Task: estimate the LDA result for TaRuRhCo (Pmmm) (remark: doubtful: it includes the strain energy of another functional's geometry).
Answer: formation energy from the elements -0.32 eV atom⁻¹

Q: What does PBE give for the lanthanum nickel aluminum oxide La2NiAlO6 (R-3)?
A: The formation energy from the elements is -2.70 eV atom⁻¹.

Q: What does PBE give for cubic NdCoO3?
A: The formation energy from the elements is -2.10 eV atom⁻¹.

Q: What does r2SCAN give for the bismuth niobium telluride BiNbTe4 (Imma)?
A: The formation energy from the elements is -0.29 eV atom⁻¹.

Task: estimate the PW91 result for the hafnium tin oxide HfSn3O8 (Pm) (remark: doubtful: it includes the strain energy of another functional's geometry).
Answer: formation energy from the elements -1.82 eV atom⁻¹

Q: What does PBEsol give for the lanthanum ruthenium nickel oxide La2RuNiO6 (P4/mmm)?
A: The formation energy from the elements is -2.22 eV atom⁻¹.

Task: estimate the PBEsol result for ordered In0.75Al0.25As (Pmm2).
Answer: formation energy from the elements -0.25 eV atom⁻¹

Task: estimate the PBE result for ReMo3S8 (P-6m2) (remark: doubtful: it includes the strain energy of another functional's geometry).
Answer: formation energy from the elements -0.75 eV atom⁻¹

Task: estimate the r2SCAN result for ZrTiNb4Si12 (P2).
Answer: formation energy from the elements -0.53 eV atom⁻¹

Task: estimate the AM05 result for InB3P4 (P-43m).
Answer: formation energy from the elements 0.02 eV atom⁻¹

Task: estimate the SevenNet-0 (machine-learned potential) result for ordered Ta0.8Nb0.2C (R-3m).
Answer: formation energy from the elements -0.62 eV atom⁻¹

Task: estimate the SevenNet-0 (machine-learned potential) result for ordered ZnS0.5Se0.5 (P3m1).
Answer: formation energy from the elements -0.76 eV atom⁻¹

Q: What does PBE+U give for KNiAsO4 (R-3)?
A: The formation energy from the elements is -1.81 eV atom⁻¹.

Q: What does MACE-MPA-0 (machine-learned potential) give for the strontium hafnium titanium oxide Sr3HfTi2O9 (Cmmm)?
A: The formation energy from the elements is -3.36 eV atom⁻¹.

Q: What does r2SCAN give for In3GaPAs3 (Pmm2)?
A: The formation energy from the elements is -0.38 eV atom⁻¹.

Q: What does SevenNet-0 (machine-learned potential) give for VPtNi intermetallic (C2/c)?
A: The formation energy from the elements is -0.46 eV atom⁻¹.